First-principles data

HSE06 hybrid DFT run on Au2Sb (0001) in P63/mmc, t_film = 4.3 Å (remark: doubtful) finished: density of states within about 0.2 eV of the Fermi level = 0.547 states/eV per atom